* rhombohedral ZnCN2 (R-3m, #166), (11-20)-plane biaxial strain: -2.4%: r2SCAN ΔE vs. the undeformed cell 11.72 meV atom⁻¹, half-trace of the in-plane stress tensor (compression negative) -7.444 GPa
* orthorhombic ordered Sn0.5Si0.5O2 (Cmmm, #65), [001] axis strained uniaxially by +2%: SCAN ΔE vs. the undeformed cell 5.040 meV atom⁻¹, applied uniaxial stress (σ > 0 for tension) 7.650 GPa
* tetragonal RbMgBi (P4/nmm, #129), (110)-plane biaxial strain: -0.75%: mBEEF ΔE vs. the undeformed cell 0.632 meV atom⁻¹, half-trace of the in-plane stress tensor (compression negative) -0.336 GPa
* orthorhombic In2Ga4PAs5 (Pmm2, #25), [001] axis strained uniaxially by -3.6%: r2SCAN ΔE vs. the undeformed cell 7.182 meV atom⁻¹, applied uniaxial stress (σ > 0 for tension) -2.541 GPa